DFT results

| crystal | case | theory | remark | result |
|---|---|---|---|---|
| in-plane diffusion of B in the Σ3 (112)/[1-10] symmetric tilt GB of BCC W | - | PBEsol | the same calculation in r2SCAN missed its lab check | barrier to interstitial diffusion of B along [1-10] 2.42 eV; barrier to interstitial diffusion of B along [11-1] 2.77 eV |
| B diffusion along the Σ11 (113)[1-10] symmetric tilt grain boundary in bcc Mo | - | PBEsol | the same calculation in r2SCAN missed its lab check | barrier to interstitial diffusion of B along [1-10] 2.06 eV; barrier to interstitial diffusion of B along [33-2] 3.91 eV |
| boron diffusion along the (11-24)[1-100] symmetric tilt grain boundary in hexagonal close-packed ruthenium | - | RPBE | the same calculation in r2SCAN missed its lab check | barrier to interstitial diffusion of B along [1-100] 2.36 eV; barrier to interstitial diffusion of B along [22-4-3] 1.91 eV |
| B diffusion along the coincidence interface of Ir(111) with N-terminated TiN(111) | matched at 16:13 surface cells, rotated by 13.9°, TiN strained by 0.8% and 0.8% | RPBE | the same calculation in r2SCAN missed its lab check; an idealized interface | barrier to interstitial diffusion of B along [-101] 1.14 eV; barrier to interstitial diffusion of B along [1-21] 1.14 eV |
| B diffusion along the Σ5 (310)[001] symmetric tilt grain boundary in fcc Cu | - | RPBE | the same calculation in r2SCAN missed its lab check | barrier to interstitial diffusion of B along [001] 0.96 eV; barrier to interstitial diffusion of B along [1-30] 1.28 eV |